Calculated properties

| compound | symmetry | case | method | remark | result |
|---|---|---|---|---|---|
| SnZnCdSe4 | I-4 | neutral vacant Sn site (Vac_Sn), 35-atom simulation cell, with respect to the elemental phases | GGA-PBEsol | - | formation energy E_f 3.6 eV |
| Mg2PbMnO6 | R3 | Li substituting for Mg (site 1 of 2), 1 in 8 | PBEsol+DMFT | - | max. long-lived d moment (PM state) 2.926 μ_B; max. instantaneous d moment 3.148 μ_B |
| TaCr3Ag2S8 | R-3m | neutral antisite Cr on the Ag sublattice (Cr_Ag), 28-atom simulation cell, with respect to the elemental phases | r²SCAN | - | formation energy E_f -0.6 eV |
| ZnCoTi2 | P4/mmm | (110) facet, 4.2 Å thick film | r²SCAN | - | surface energy σ 1.9 J m⁻² |
| Nb3ScBa4O12 | Im-3m | neutral vacant O site (Vac_O) (next to 1 Nb and 1 Sc), 40-atom host supercell | HSE | - | N(E) within ~0.4 eV of EF 0.244 states/eV per atom |
| MgNi4P2 | P42/mnm | - | r²SCAN | - | N(E) within ~0.4 eV of EF 0.511 states/eV per atom |
| Be2Ge2PSb2As | P1 | - | r²SCAN | - | effective mass of electrons 0.30 mₑ |
| AlGa6Sb7 | P1 | neutral antisite Ga on the Sb sublattice (Ga_Sb) (site 2 of 7), 28-atom simulation cell, with respect to the elemental phases | OFR2 | doubtful: it includes the strain energy of another functional's geometry | formation energy E_f 1.4 eV |